formula & theory & remark & Schottky barrier height for electrons [eV] & Schottky barrier height for holes [eV] \\
\hline
C2/m Ni₃Sn₄ (201̄)/R3̄m nickel chloride (0001) interface & r2SCAN+rVV10 with HSE06 band edges & this method failed a lab check: a barrier's change between two metals on one substrate & 1.19 & 3.04 \\
TiRu on 4H-SiC(000-1) & r2SCAN with HSE06 band edges & this method failed its lab check & 1.59 & 1.55 \\